AlH₂(N(CH₃)₃)/Rh(111) / r2SCAN+rVV10//rev-vdW-DF2 (remark: the same calculation in rev-vdW-DF2 missed its lab check; the slab's lower magnetic state isn't used) / formation energy relative to Al(s), CH₄(g), NH₃(g) and H₂(g) -1.16 eV
Ti(CH3CH(CH3)O) adsorbed on Al-terminated Al3Ti(110) / rev-vdW-DF2 (remark: this method missed its lab check) / formation energy relative to Ti(s), CH₄(g), H₂O(g) and H₂(g) 0.72 eV